First-principles data

According to ωB97M-V//ωB97X-D3(BJ), the gas-phase ion-pair formation e⁻ + Ti(NMe2)(OH) → Ti(OH)⁺ + NMe2⁻ + e⁻ (remark: not checked against measurements; unsure, as CCSD(T) disagrees) has a thermochemical threshold energy at 0 K of 9.42 eV.
According to CCSD(T)//ωB97X-D3(BJ), gas-phase dissociative attachment (e + Al(O₂CH)₃ → O₂CH⁻ + Al(O₂CH)₂) (remark: not checked against measurements) has a thermochemical threshold energy at 0 K of 2.58 eV.
According to B2GP-PLYP-D3(BJ)//ωB97X-D3(BJ), the process SiF(NH₃)(g) + e⁻ → Si(NH₃)(g) + F⁺(g) + 2e⁻ (remark: not checked against measurements) has a thermochemical threshold energy at 0 K of 23.23 eV.
At the B2GP-PLYP-D3(BJ)//ωB97X-D3(BJ) level, the dissociative (e, 2e) ionization of an isolated (AlH₃)2 cluster into AlH₃⁺ and AlH₃ (remark: not checked against measurements) shows a thermochemical threshold energy at 0 K of 11.76 eV.
At the r2SCAN-D4//ωB97X-D3(BJ) level, the gas-phase DEA channel Co(CO)₂(NO)(PH₃) + e⁻ → Co(CO)₂(PH₃)⁻ + NO (remark: not checked against measurements; the double hybrid and the other functionals disagree) shows a thermochemical threshold energy at 0 K of 1.25 eV.
At the CCSD(T)//ωB97X-D3(BJ) level, ion-pair production in the gas phase (e + WHF₅ → WHF₄⁺ + F⁻ + e) (remark: not checked against measurements) shows a thermochemical threshold energy at 0 K of 9.90 eV.
At the r2SCAN-D4//ωB97X-D3(BJ) level, the gas-phase reaction e + ZrCl → Cl⁺ + Zr + 2e (remark: not checked against measurements; a ground state's spin is unsure; an atom's spin-orbit lowering may be too small) shows a thermochemical threshold energy at 0 K of 18.11 eV.
According to B2GP-PLYP-D3(BJ)//ωB97X-D3(BJ), dissociative electron ionisation of an isolated BClI₂ molecule into BClI⁺, atomic iodine and 2 outgoing electrons (remark: not checked against measurements) has a thermochemical threshold energy at 0 K of 10.32 eV.
At the PBE0-D3(BJ)//ωB97X-D3(BJ) level, the gas-phase dissociative ionization e⁻ + GeHEt3 → GeEt3⁺ + H + 2 e⁻ (remark: not checked against measurements) shows a thermochemical threshold energy at 0 K of 9.50 eV.
According to CCSD(T)//ωB97X-D3(BJ), the gas-phase dissociative electron attachment e⁻ + BH2(OiPr) → BH2 + OiPr⁻ (remark: not checked against measurements) has a thermochemical threshold energy at 0 K of 4.28 eV.
According to PBE0-D3(BJ)//ωB97X-D3(BJ), the gas-phase dissociative ionization e⁻ + Si(NMe2)2(OMe) → Si(NMe2)2 + OCH3⁺ (rearranged) + 2 e⁻ (remark: not checked against measurements) has a thermochemical threshold energy at 0 K of 10.22 eV.
At the ωB97M-V//ωB97X-D3(BJ) level, the gas-phase dissociative ionization e⁻ + GaH2(OSiMe3) → GaH2 + OSiMe3⁺ (rearranged) + 2 e⁻ (remark: not checked against measurements) shows a thermochemical threshold energy at 0 K of 10.67 eV.
According to ωB97M-V//ωB97X-D3(BJ), the gas-phase dissociative electron attachment e⁻ + InMe(NHMe) → InMe + NHMe⁻ (remark: not checked against measurements) has a thermochemical threshold energy at 0 K of 0.91 eV.
According to PBE0-D3(BJ)//ωB97X-D3(BJ), the gas-phase dissociative electron attachment e⁻ + SnH2(PMe3) → SnH(PMe3) + H⁻ (remark: not checked against measurements) has a thermochemical threshold energy at 0 K of 2.00 eV.
At the PBE0-D3(BJ)//ωB97X-D3(BJ) level, the gas-phase dissociative ionization e⁻ + MoO2Cl(OtBu) → MoO2(OtBu) + Cl⁺ + 2 e⁻ (remark: not checked against measurements) shows a thermochemical threshold energy at 0 K of 17.29 eV.
At the r2SCAN-D4//ωB97X-D3(BJ) level, dissociative attachment (e + ZrI → Zr⁻ + I, gas phase) (remark: not checked against measurements; includes a large, rough spin-orbit shift; a ground state's spin is unsure; an atom's spin-orbit lowering may be too small) shows a thermochemical threshold energy at 0 K of 2.99 eV.
According to CCSD(T)//ωB97X-D3(BJ), the gas-phase dissociative ionization e⁻ + AsH2(NEtMe) → AsH2 + NEtMe⁺ (rearranged) + 2 e⁻ (remark: not checked against measurements) has a thermochemical threshold energy at 0 K of 7.48 eV.
According to B2GP-PLYP-D3(BJ)//ωB97X-D3(BJ), the gas-phase ion-pair formation e⁻ + AlH2(nPr) → AlH(nPr)⁺ + H⁻ + e⁻ (remark: not checked against measurements) has a thermochemical threshold energy at 0 K of 9.23 eV.
At the CCSD(T)//ωB97X-D3(BJ) level, the gas-phase dissociative electron attachment e⁻ + InH2(OMe) → InH2⁻ + OCH3 (remark: not checked against measurements) shows a thermochemical threshold energy at 0 K of 2.01 eV.
At the B2GP-PLYP-D3(BJ)//ωB97X-D3(BJ) level, the gas-phase ion-pair formation e⁻ + ZrCpMe3 → ZrCpMe2⁺ + CH3⁻ + e⁻ (remark: not checked against measurements) shows a thermochemical threshold energy at 0 K of 9.00 eV.
According to r2SCAN-D4//ωB97X-D3(BJ), the gas-phase dissociative electron attachment e⁻ + HfCp(NMe2) → HfCp⁻ + NMe2 (remark: not checked against measurements) has a thermochemical threshold energy at 0 K of 3.22 eV.
According to ωB97M-V//ωB97X-D3(BJ), the process VO₂Cl(g) + e⁻ → VOCl(g) + O⁺(g) + 2e⁻ (remark: not checked against measurements; unsure, as CCSD(T) disagrees) has a thermochemical threshold energy at 0 K of 18.73 eV.
According to PBE0-D3(BJ)//ωB97X-D3(BJ), the gas-phase dissociative ionization e⁻ + ZnCl(OiPr) → Zn(OiPr)⁺ + Cl + 2 e⁻ (remark: not checked against measurements) has a thermochemical threshold energy at 0 K of 12.46 eV.
At the ωB97M-V//ωB97X-D3(BJ) level, the gas-phase dissociative electron attachment e⁻ + InMe2(GeH3) → InMe(GeH3)⁻ + CH3 (remark: not checked against measurements) shows a thermochemical threshold energy at 0 K of 0.92 eV.